DFT results

With HSE06+D3, we obtain for MoSe2 (R3m) a magnetic moment per atom of 0.0 μB per atom.
Calculations on SrZnSi (P63/mmc) with r2SCAN yield an electrical resistivity due to phonon scattering at 300 K in the direction of highest conductivity, calculated with r²SCAN of 56.45 μΩ cm.
Calculations on SrCa2Rh (Cmcm) with r²SCAN, from the optical spectrum yield a plasma frequency ωp of the free electrons of 2.98 eV.
With r²SCAN+rVV10, we obtain for K2Na(BF4)3 (C2) a ΔEf of -3.2 eV/atom.
With HSE06, we obtain for Mg4ScPS4 (Cmmm) a magnetic moment per atom of 0.0 μB per atom.
Calculations on ThBeAlH (P3m1) with r2SCAN yield a magnetic moment per atom of 0.0 μB per atom.
With r2SCAN, we obtain for TiMoH4 (P4/mmm) a V/N of 7 Å³ per atom.
With Boltzmann equation in r²SCAN, we obtain for Hg2GeS4 (P-42m) (temperature: 300) an isotropic average of the lattice thermal conductivity at 300 K at the r2SCAN level of 0.84 W/mK.